At the LDA level, the (001) surface of CoFe (Imma) (7.9 Å film) shows a magnetic moment of 2.2 μB/atom.